Computed values

compound	symmetry	case	functional	result
Pt5Se6Te4	P-1	-	r2SCAN+rVV10	DOS near E_F (about ±0.4 eV) 0.295 states/eV per atom
Pb3TiO5	P2_1	Ag_Pb defect (site 2 of 3), 16.7% Ag-doped	hybrid DFT (HSE06)	a 5.574 Å; b-axis lattice constant 9.971 Å; unit cell dimension c 5.636 Å; doped-site bond distance d_avg, averaged over the 4 nearest neighbours 2.128 Å; volume change per atom -7.669 %
CaMg2PBi(11-20) surface	P3m1	film 6.7 angstroms in thickness	DFT (r2SCAN)	surface energy σ 0.72 J m-2
ZrTe3	P21/m	sheet, 1 layer	r2SCAN+D3(BJ)	cleaving energy 0.39 J m-2